Simulation summary

Calculations on Al2PSb [Pmc21] (-1.2% uniaxial strain along [001]) with DFT-PBEsol yield a strain energy per atom of 1.357 meV/atom and a uniaxial stress (tension positive) of -1.481 GPa. Calculations on Cu2CdSiSTe3 [Cm] with DFT (LDA) yield a formation enthalpy of -0.23 eV per atom. With DFT-PBEsol, we obtain for CuIn4AlSe8 [P-42m] an atomic volume of 26.5 Å^3/atom. Calculations on Mg2Ge2PBi3 [C2] (shear strain of +4.5% between the [001] and [010] directions) with DFT-PBEsol yield a minimum optical phonon frequency ω_min at the Γ point (imaginary modes negative) of 24.90 cm-1. Calculations on AlGa3TiO8 [Cm] with DFT-HSE06 yield an atomic volume of 10.8 Å^3/atom. With GFN1-xTB (tight binding), we obtain for PbSe2 [I4/mcm] (+1.5% biaxial strain in the (001) plane, other dimensions held) a minimum optical phonon frequency ω_min at the Γ point (imaginary modes negative) of 45.69 cm-1. Calculations on Ca2Na2SeTeF2 [P4mm] with SevenNet-0 (machine-learned potential) yield a compression modulus of 42 GPa. Calculations on Rb2LiBi [Cmcm] with BEEF-vdW yield a formation enthalpy of -0.42 eV per atom. With DFT-PBEsol, we obtain for RaSrMgMoO6 [F-43m] (fixed BaSrMgMoO6 cell) a total (electronic + ionic) dielectric constant of 29.0. With DFT-PBEsol, we obtain for InAl2NAs2 [Imm2] ((100)-plane biaxial strain: -2.25%) a strain energy per atom of 10.92 meV/atom and a half-trace of the in-plane stress tensor (compression negative) of -4.010 GPa. Calculations on ZnMn2SnO6 [R3] with DFT (LDA) yield a magnetic moment per atom of 0.79 Bohr magnetons per atom. With RS-DDH, we obtain for NaAg2TlCl6 [R3] a computed lowest direct bandgap of 2.780 eV. With r2SCAN+D3(BJ)-ATM, we obtain for Ba2SrO3 [Immm] (uniaxial [010] strain of +1.5%) a mean high-frequency relative permittivity of 3.786 and a n_∞ (orientational average) of 1.946. With DFT-r2SCAN, we obtain for In4P3Sb [R3m] (fixed In4P3As cell) a nearest-neighbor distance averaged over all atoms of 2.541 Å and a Sb-site bond length averaged over the 4 nearest neighbours of 2.709 Å. With rev-vdW-DF2, we obtain for CaB2HfO6 [R-3c] ((0001)-plane biaxial strain: -2.4%) a computed lowest direct bandgap of 5.051 eV. With MACE-MPA-0 (machine-learned potential), we obtain for cerium oxyselenide [P-3m1] (remark: without LO-TO splitting) a highest phonon wavenumber at q = 0 (without LO–TO splitting) of 344 cm-1. With DFT-PBEsol, we obtain for HfSnGe2O8 [I-4] an electron effective mass m* of 0.28 m_0. Calculations on MgRh3B [P63/mmc] with DFT-PBEsol yield a compression modulus of 187 GPa. With DFT-HSE06, we obtain for LiInS [Cmcm] a computed bandgap energy of 0.53 eV. With DFT-HSE06, we obtain for CaYLiS3 [C2/m] a computed lowest direct bandgap of 2.722 eV. With HSE06+D3(BJ), we obtain for Lu5N4 [R-3m] (on the lattice of Sc5N4) a D(E) averaged from about 0.2 eV below to about 0.2 eV above E_F of 0.207 states/eV per atom. With DFT-r2SCAN, we obtain for trinickel carbide [R-3c] (uniaxial [11-20] strain of +1%) an atomic volume of 9.6 Å^3/atom. Calculations on Al3P2Sb [P-4m2] with DFT-HSE06 yield a length of lattice vector a of 4.037 Å, a cell length c of 17.06 Å, a density of 3.162 g cm⁻³ and a nearest-neighbor distance averaged over all atoms of 2.455 Å. With PET-OMAD-S (machine-learned potential), we obtain for W5TaAl2 [P-4m2] (remark: without LO-TO splitting) a highest phonon wavenumber at q = 0 (without LO–TO splitting) of 335 cm-1. Calculations on BeCd2O3 [Imm2] (fixed BeMg2O3 cell) with DFT-r2SCAN yield a minimum optical phonon frequency ω_min at the Γ point (imaginary modes negative) of -31.53 cm-1. Calculations on Ti3Mo3IrAl [R3] with DFT-PBEsol yield a ρ(300 K) of 95.4 μΩ·cm. Calculations on Mg2BeHgZn2Te4S2 [P1] with DFT-r2SCAN yield a formation enthalpy of -0.77 eV per atom. With DFT-PBEsol, we obtain for YMn2Si2 [I4/mmm] (on the lattice of ScMn2Si2) (remark: without LO-TO splitting) a highest phonon wavenumber at q = 0 (without LO–TO splitting) of 456 cm-1. With MACE-MPA-0 (machine-learned potential), we obtain for In4PN2Sb [P-4m2] a formation enthalpy of 0.11 eV per atom. With DFT-r2SCAN, we obtain for B1 aluminium nitride ((111)-plane biaxial strain: -1%) a computed bandgap energy of 5.62 eV. As measured, unstrained AlN (hexagonal) has a band gap of 6.2 eV (300 K, direct). Calculations on Au2Al2SeS3 [C2] (fixed Ag2Al2SeS3 cell) with MACE-MPA-0 (machine-learned potential) yield a minimum optical phonon frequency ω_min at the Γ point (imaginary modes negative) of 34.25 cm-1. With HISS, we obtain for NiAg2In [I4/mmm] (fixed AuAg2In cell) (remark: doubtful; without LO-TO splitting) a highest phonon wavenumber at q = 0 (without LO–TO splitting) of 136 cm-1.